DFT results

Crystal & Functional & Remark & Result \\
\hline
a-Al$_{2}$O$_{3}$-HfO$_{2}$-Sc$_{2}$O$_{3}$-Ta$_{2}$O$_{5}$ (28.8 mol% Al$_{2}$O$_{3}$, 12.1 mol% Sc$_{2}$O$_{3}$ and 10.6 mol% Ta$_{2}$O$_{5}$, balance HfO$_{2}$) & r²SCAN+rVV10 & a learned potential made the glass & mass density ρ$_{m}$ 6.45 g/cm^3 \\
amorphous Al83Lu12Si5 oxide & r²SCAN+rVV10 & a learned potential made the glass; this method failed its lab check; its conductivities tend to be low & Allen–Feldman thermal conductivity κ$_{AF}$ at T = 600 K 1.46 W m-1 K-1 \\